{"formula": "ordered Si0.5Ge0.5", "sg": "F-43m", "case": "Si PKA, PKA bonded to 4 Ge, 144-atom supercell, T = 0 K, recoil about 3° off [100] and 53° from the direction to a bonded neighbor, impact parameter 1.8 Å with the Ge atom 4.2 Å ahead", "xc": "r2SCAN molecular dynamics", "max. PKA displacement (E_PKA = 6.91 eV) [Å]": 1.42, "max. PKA displacement (E_PKA = 9.95 eV) [Å]": 2.86, "max. PKA displacement (E_PKA = 11.9 eV) [Å]": 3.35, "max. PKA displacement (E_PKA = 14.3 eV) [Å]": 3.76, "max. PKA displacement (E_PKA = 17.2 eV) [Å]": 5.60, "max. PKA displacement (E_PKA = 18.8 eV) [Å]": 6.24}
{"formula": "Si3N4", "case": "N PKA, β-Si3N4 lattice, site on a triad axis, 3-fold coordinated by Si, cell size 182 atoms, temperature 0 K, recoil misaligned from [-1010] by ca. 3° and aimed 50° off a bonded neighbour, Si atom at a lateral offset of 1.3 Å and a forward distance of 1.1 Å", "xc": "r2SCAN molecular dynamics", "max. PKA displacement (E_PKA = 24.8 eV) [Å]": 3.13}
{"formula": "Al2O3", "case": "Al PKA, corundum, PKA CN = 6 (O), N = 190 atoms, T = 0 K, impulse ~3° off a bond (toward that ligand) and 3° off a PKA→ligand vector, polar angle 115° from c, impact parameter b = 0.1 Å for the O atom 1.9 Å ahead", "xc": "r2SCAN molecular dynamics", "max. PKA displacement (E_PKA = 11.9 eV) [Å]": 0.74, "max. PKA displacement (E_PKA = 17.2 eV) [Å]": 0.84, "max. PKA displacement (E_PKA = 20.6 eV) [Å]": 0.90, "max. PKA displacement (E_PKA = 24.8 eV) [Å]": 0.96, "max. PKA displacement (E_PKA = 29.7 eV) [Å]": 1.02, "max. PKA displacement (E_PKA = 35.7 eV) [Å]": 1.09}
{"formula": "MgO", "sg": "Fm-3m", "case": "O PKA, PKA coordinated by 6 Mg, 184-atom supercell, 0 K, recoil direction [0.2 -0.44 1], 26° from the direction to a bonded neighbor, impact parameter 0.8 Å with the Mg atom 4.6 Å ahead", "xc": "r2SCAN molecular dynamics", "max. PKA displacement (E_PKA = 11.9 eV) [Å]": 1.14, "max. PKA displacement (E_PKA = 17.2 eV) [Å]": 1.43, "max. PKA displacement (E_PKA = 20.6 eV) [Å]": 1.65, "max. PKA displacement (E_PKA = 24.8 eV) [Å]": 2.00, "max. PKA displacement (E_PKA = 29.7 eV) [Å]": 2.65, "max. PKA displacement (E_PKA = 35.7 eV) [Å]": 3.53}